[PBE+D3(BJ)] antimony trisulfide (Pnma): electron effective mass m* = 0.52 mₑ
[PBEsol] Sn₂Ge₂HfSi₃O₁₆ (Pmm2): electron effective mass m* = 0.30 mₑ
[PBE+D3(BJ)] Hf2ZrS4Se2 (C2/m) (remark: doubtful): electron effective mass m* = 0.51 mₑ
[PBE] Na2Sr6BiSbO12 (R-3): electron effective mass m* = 0.56 mₑ
[r2SCAN] ordered Mg₁.₅Zn₀.₅SnO₄ (Pm): electron effective mass m* = 0.29 mₑ
[PBE] ordered ZrNCl₀.₇₅I₀.₁₂₅Br₀.₁₂₅, 2D sheet: electron effective mass m* = 0.32 mₑ
[r2SCAN+D3(BJ)] δ-gallium selenide (P6₃mc), 2D sheet, 2 layers: electron effective mass m* = 0.15 mₑ
[PBEsol] rock-salt RbF (Fm-3m): electron effective mass m* = 0.47 mₑ
[r2SCAN] ordered Cd₀.₂₅Zn₀.₇₅O (Pm): electron effective mass m* = 0.14 mₑ
[PBEsol] Mg₂CdHg₃Te₆ (C2): electron effective mass m* = 0.04 mₑ
[r2SCAN] orthorhombic GeS (Pnma), sheet, 1 layer (remark: doubtful): electron effective mass m* = 0.26 mₑ
[r2SCAN] Sc3B2Al3N8 (Pm): electron effective mass m* = 0.43 mₑ
[r2SCAN] NiO₈ICl (R3), 2D sheet, 2 layers: electron effective mass m* = 0.67 mₑ
[PBE] ordered AlAs₀.₇₅P₀.₂₅ (P4̄3m): electron effective mass m* = 0.31 mₑ
[PBE+D3(BJ)] 2H-WSSe, 2D sheet, 1 layer (remark: doubtful): electron effective mass m* = 0.64 mₑ
[PBE+D3(BJ)] Sr₄H₃F₅ (P4̄3m) (remark: doubtful): electron effective mass m* = 2.52 mₑ